Crystal; Method; Single-crystal elastic constant C13 [GPa]; Single-crystal elastic constant C33 [GPa]; Single-crystal elastic constant C44 [GPa]; Poisson's ratio (Hill); Aggregate compressional wave velocity VP [km/s]; Isotropic aggregate VS [km/s]
defect chalcopyrite zinc gallium selenide; PBEsol; 33.05; 67.10; 36.37; 0.245; 3.852; 2.238
L10 PdCd; PBEsol; 128.2; 165.1; 77.58; 0.350; 4.266; 2.047